Computed values

According to LDA, the (010) surface of Hg2ZnTe3 (Imm2) (20.0 Å film) has a surface formation energy of 0.27 J/m². At the HSE06@PBE level, the (001) surface of PtPdSe4 (P21/c) (11.8 Å film) shows a calculated min. direct gap of 1.033 eV.